Within r²SCAN+rVV10, a free-standing (001) film of 6 cation layers cut from polar orthorhombic (Pca21) ZrO2 (polar axis c, 1×2 cell, with 2 × (OH⁻ added on the positive face and H⁺ added on the negative face), doped with 1 Nb for Zr and 1 N for O per 53 Å² cell, dopants in the outermost cation layer at the polarization's positive face) (remark: not checked against measurements; includes a lasting rearrangement of the host) is found to have a Nb solution energy with monoclinic NbON as source and monoclinic ZrO<sub>2</sub> as sink of -0.603 eV per Nb.